First-principles data

CH₃CCCCH/Mo(110) / r²SCAN+rVV10//rev-vdW-DF2 (remark: the same calculation in rev-vdW-DF2 missed its lab check on binding energies) / harmonic Gibbs free energy of adsorption at 10 Pa and 200 °C -4.74 eV / harmonic Gibbs free energy of adsorption at 10 Pa and 300 °C -4.43 eV / harmonic Gibbs free energy of adsorption at 10 Pa and 400 °C -4.14 eV